Computed values

RPBE//rev-vdW-DF2 gives the reaction CH2N* → CH2* + N* on Si-terminated NbSi2(10-12) (remark: the surface itself rearranges) a forward activation barrier from the adsorbed reactant of 0.92 eV.

r²SCAN+rVV10//rev-vdW-DF2 gives the MoSi₂(112) surface reaction Si₃H₈* → SiH₃SiHSiH₃* + H* (tetragonal structure, Si-terminated slab, 16.9 at./nm² of preadsorbed Si) (simulation cell of 1.24 nm² in the surface plane) (remark: the same calculation in rev-vdW-DF2 missed its lab check on clean surfaces' barriers; the surface itself rearranges; the layer rearranges into a lower form than its reference; the layer has a lower arrangement that the search missed; counts from the reactant's rearranged layer) a forward activation barrier from the adsorbed reactant of 0.44 eV and a reverse Ea relative to isolated adsorbed products of 2.04 eV.

RPBE//rev-vdW-DF2 gives Al(CH₃CH(CH₂)CH₃)Br dissociation to Al(CH₃CH(CH₂)CH₃) + Br on γ-TiAl(110) (Al-terminated, all species adsorbed) a forward activation barrier from the adsorbed reactant of 0.08 eV.

r²SCAN+rVV10//rev-vdW-DF2 gives CH₃N(ads) → CH₃(ads) + N(ads) on Si-terminated TaSi₂(101̄2) (remark: the same calculation in rev-vdW-DF2 missed its lab check; the surface itself rearranges) a forward activation barrier from the adsorbed reactant of 1.94 eV.

r²SCAN+rVV10//rev-vdW-DF2 gives the reaction Al(MeCp)(CH3)2* → Al(CH3)2* + (MeCp)* on Al/Sc-terminated Al3Sc(111) (remark: the same calculation in rev-vdW-DF2 missed its lab check) a forward activation barrier from the adsorbed reactant of 0.12 eV and a transition-state level on the energy profile, with the gas-phase reactant as zero of -1.41 eV.

RPBE//rev-vdW-DF2 predicts that scission of chemisorbed Ta(CO) into adsorbed Ta and adsorbed CO on Al-terminated Al₃Ta(110) has a forward activation barrier from the adsorbed reactant of 1.45 eV.

rev-vdW-DF2 gives the reaction Ru(C6H6)(chd)* → Ru(cyclo[CCHCHCHCHCH])(chd)* + H* on Ru(10-15) (chd: 1,3-cyclohexadiene) (remark: this method missed its lab check) a forward activation barrier from the adsorbed reactant of 0.24 eV and a transition-state level on the energy profile, with the gas-phase reactant as zero of -3.84 eV.

rev-vdW-DF2 predicts that the reaction SiH3N(C(CH3)(NCH(CH3)2))(CH(CH3)2)* → SiH2N(C(CH3)(NCH(CH3)2))(CH(CH3)2)* + H* on Si-terminated NiSi2(111) (remark: this method missed its lab check) has a forward activation barrier from the adsorbed reactant of 0.74 eV and a transition-state level on the energy profile, with the gas-phase reactant as zero of 0.09 eV.

rev-vdW-DF2 gives the rearrangement of Ti(NH₃)Br₂* into Ti(HBr)(NH₂)Br* on the N/Ti termination of TiN(100) (remark: this method missed its lab check) a forward activation barrier from the adsorbed reactant of 1.68 eV.

optB88-vdW//rev-vdW-DF2 gives the reaction H2O* → OH* + H* on Ir(111) (remark: the same calculation in rev-vdW-DF2 missed its lab check) a forward activation barrier from the adsorbed reactant of 0.81 eV and a transition-state level on the energy profile, with the gas-phase reactant as zero of 0.28 eV.

rev-vdW-DF2 gives decomposition of surface-bound BO to B* and O* on Si-terminated C54 TiSi₂ (111) (remark: this method missed its lab check; the surface itself rearranges) a forward activation barrier from the adsorbed reactant of 0.98 eV.

RPBE//rev-vdW-DF2 gives *CCHCHCHC → *CCHCHCC + *H over Mo(110) a forward activation barrier from the adsorbed reactant of 0.72 eV.

r²SCAN+rVV10//rev-vdW-DF2 predicts that the reaction Ta(N(CH3)2)2(NH)* → Ta(N(CH3)2)2N* + H* on N-terminated ε-TaN(10-11) (remark: the same calculation in rev-vdW-DF2 missed its lab check) has a forward activation barrier from the adsorbed reactant of 0.94 eV.

rev-vdW-DF2 predicts that the reaction Rh(CH2CHCH2)(CO)2* → Rh(CO)2* + CH2CHCH2* on Al/Rh-terminated RhAl(110) (remark: this method missed its lab check) has a forward activation barrier from the adsorbed reactant of 0.53 eV and a transition-state level on the energy profile, with the gas-phase reactant as zero of -2.42 eV.

optB88-vdW//rev-vdW-DF2 predicts that the surface reaction B2_ads → 2 B_ads at the Al/Co-terminated (110) surface of CoAl (remark: the same calculation in rev-vdW-DF2 missed its lab check; the surface itself rearranges; the saddle has no imaginary mode on a rigid slab) has a forward activation barrier from the adsorbed reactant of 0.24 eV.

RPBE//rev-vdW-DF2 predicts that SiClI(ads) → SiCl(ads) + I(ads) on Si-terminated PtSi(011) (axes b < a < c) has a forward activation barrier from the adsorbed reactant of 0.03 eV.

r²SCAN+rVV10//rev-vdW-DF2 predicts that the reaction CHCHCHC(C)C* → CHCHCH* + CCC* on Ni/Si-terminated NiSi(111) (remark: the same calculation in rev-vdW-DF2 missed its lab check) has a forward activation barrier from the adsorbed reactant of 0.81 eV.

RPBE//rev-vdW-DF2 gives the reaction SiClI* → SiCl* + I* on Si-terminated CoSi2(111) (remark: the saddle has no imaginary mode on a rigid slab) a forward activation barrier from the adsorbed reactant of 0.35 eV.

rev-vdW-DF2 gives CH₂CNC* → CH₂C* + CN* on Ni(111) (remark: this method missed its lab check) a forward activation barrier from the adsorbed reactant of 0.42 eV.

rev-vdW-DF2 predicts that Ru(CH₃C(CH₂)CH₃)F₄* dissociation to RuF₄* and CH₃C(CH₂)CH₃* on Al-terminated RuAl(100) (remark: this method missed its lab check; only an estimate, as no saddle converged) has a forward activation barrier from the adsorbed reactant of 0.90 eV.

optB88-vdW//rev-vdW-DF2 predicts that SiFCH₃(a) → CH₃(a) + SiF(a) on the (110) face of CsCl-prototype RuSi terminated by both Ru and Si (remark: the same calculation in rev-vdW-DF2 missed its lab check) has a forward activation barrier from the adsorbed reactant of 1.16 eV.

optB88-vdW//rev-vdW-DF2 gives the reaction SiBr3I* → SiBr3* + I* on Si-terminated TiSi(210) (axes b < c < a) (remark: the same calculation in rev-vdW-DF2 missed its lab check; it probably has a faster way to split; DFT didn't follow the whole path) a forward activation barrier from the adsorbed reactant of 0.13 eV and a transition-state level on the energy profile, with the gas-phase reactant as zero of -0.94 eV.

RPBE//rev-vdW-DF2 gives the reaction Al(CH3)Cl2* → AlCl2* + CH3* on Al-terminated θ-CuAl2(001) a forward activation barrier from the adsorbed reactant of 0.85 eV and a transition-state level on the energy profile, with the gas-phase reactant as zero of -0.09 eV.

RPBE//rev-vdW-DF2 predicts that I atom transfer from adsorbed SiFI to the Si-terminated (112) surface of tetragonal WSi₂, leaving SiF* (remark: the saddle is mainly another motion than the bond's breaking) has a forward activation barrier from the adsorbed reactant of 0.08 eV.